Calculated properties

formula	system	method	remark	E$_{t}$ − E$_{v}$ (0/-1), 4H-SiC [eV]
C_i near the interface of nitrided SiO$_{2}$ with polar-face 4H-SiC	5.5 Å into the amorphous SiO2 from interface 1, the Si face, (0001), of 4H-SiC against nitrided SiO2, bonded to 1 O + 1 Si at charge +2, bonded to 1 O + 2 Si at charge -1	HISS	one site in one model; includes a wider rearrangement of the stack; the defect moves or rebonds away from this site; the same calculation in HSE06 missed its lab check	3.51